When CaY2BiTe2 (Immm) is calculated with r2SCAN+rVV10, the K0 is 55 GPa. When Ni3Hf7S14 (P-3) is calculated with DFT (r2SCAN), the crystal density is 6.81 g/cc, the ΔE vs. competing phases is 47 meV/atom and the density of states at the Fermi energy is 0.11 per eV per atom. When hexagonal BrCaHO (P6_3mc) is calculated with hybrid DFT (HSE06), the computed Eg is 5.6 eV. When Ba2NiUO6 (Fm-3m) is calculated with HSE06, on the structure from r2SCAN+U, of the electrons alone, at long wavelengths, the optical anisotropy Δn is 0.000 and the RI is 2.093. When rhombohedral Lu4O9Sr3 (R32) is calculated with DFT (r2SCAN), the mean atomic volume is 15 Å³/atom. When a (012) slab of triclinic Hg2O3V (P-1) is calculated with DFT (r2SCAN), the VBM depth below vacuum is 6.4 eV. We ran DFT (r2SCAN) on tetragonal HfN2Sc (P4/mmm) and found that its phonon-limited resistivity at 300 K along the most conductive direction (r2SCAN) is 9.59 μΩ cm, its ratio of the largest to the smallest principal resistivity calculated with r2SCAN is 1.07, its phonon-limited resistivity at 77 K from the Ziman formula (r2SCAN) is 0.78 μΩ cm, its r2SCAN phonon-limited TCR at 300 K is 0.471 % per K, its Drude mean free time of electrons at 300 K from the r2SCAN functional is 10.3 fs and its intraband plasma energy at the r2SCAN level is 6.88 eV. In the lab, Br2Cd (R-3m) shows a band gap of 4.5 eV. When CdCl2-type Br2Cd is calculated with r2SCAN+rVV10, the computed minimum direct band gap is 3.57 eV.